At the HSE06-D3(BJ)//r²SCAN+rVV10 level, the reaction Mo(C6H6)2 → C12H11Mo* + H* (by C-H scission) on amorphous WO3 with 4.1 OH per nm² (a model of tungsten's native oxide) (1.46 nm² cell) (remark: r2SCAN+rVV10 missed its lab check on barriers; a higher saddle may lie on the way; a lower path may exist; an electron probably moves on adsorption; its electronic state is in doubt; may be too low, as electrons probably enter the slab's coarsely sampled conduction band; one patch of a glass that a learned potential made; the adsorbed molecule is an ion; the path was followed in a higher electronic state) shows an energy barrier with respect to the adsorbed state of 1.74 eV.